In2 O5 Sr2 (C2/m), (100) surface plane, d$_{slab}$ = 14.4 Å by HSE06 => computed band gap 2.64 eV
Ag1 Ba4 Ge1 (C2/c), (001) surface plane, d$_{slab}$ = 6.2 Å by MGGAC => electron affinity 2.49 eV
Ca1 F6 Ni2 (C2/m) by PBEsol => net magnetic moment 0.44 μB per atom
TaPtSe3Te (Cm), sheet, 2 layers by r²SCAN+D3(BJ) (remark: doubtful) => work function 4.37 eV
Al7 Cu1 Ni1 Pt3 (Amm2) by HSE03 => density of states within about 0.4 eV of the Fermi level 0.297 states/eV per atom
Ir5 Rh4 (I4/mmm), (100) surface plane, d$_{slab}$ = 8.1 Å by PBEsol (remark: doubtful) => density of states within about 0.2 eV of the Fermi level 1.347 states/eV per atom
In6GaAs6Sb (Cm), Te substituting for As (site 2 of 6), 1 in 18 by LDA (remark: doubtful: it includes the strain energy of another functional's geometry) => substitution energy 0.12 eV
Ag1 Pt2 Sc1 (I4/mmm), neutral Sc-site vacancy, 32-atom supercell, elemental reference states by PET-MAD-S 1.6 (machine-learned potential) => formation energy 4.59 eV
As3 Be2 P1 Si2 (C2), substitutional Ge on the As site (site 2 of 2), 1/24 substitution by r2SCAN => lattice constant a 11.77 Å, lattice constant b 5.280 Å, lattice constant c 5.279 Å, change in volume per atom 0.049 %
Pd5 Zn6 (C2/m), substitutional Pt on the Pd site (site 3 of 3), 1/15 substitution by rev-vdW-DF2 (remark: doubtful: it includes the strain energy of another functional's geometry) => substitution energy -0.01 eV
Si2 W1 Zr2 (P4/mbm), (100) surface plane, d$_{slab}$ = 6.7 Å by PET-OMat-S (machine-learned potential) => surface energy 2.38 J/m²
Al1 As4 B2 In5 Sb4 (Imm2) by PBEsol => density of states within about 0.4 eV of the Fermi level 0.135 states/eV per atom, energy of mixing from BAl3Sb2As2 and BIn3Sb2As2 in the Cmm2 structure 7.200 meV/atom
Cr3 N2 (C2/m), substitutional O on the N site (site 2 of 3), 1/18 substitution by r2SCAN => lattice constant a 13.47 Å, lattice constant b 2.705 Å, lattice constant c 7.483 Å, mean distance from the doped site to its 6 nearest neighbours 2.042 Å, change in volume per atom 0.266 %
Au1 Mg1 Pt1 Sc1 (F$\bar{4}$3m), substitutional Ag on the Au site, 1/16 substitution by HSE06 => substitution energy 0.79 eV
Ga1 Mg1 Pr1 (P$\bar{6}$2m) by r2SCAN => net magnetic moment 0.73 μB per atom
C1 Sn2 Y4 (I4/mmm), substitutional Sb on the Sn site, 1/10 substitution by r2SCAN => substitution energy -0.60 eV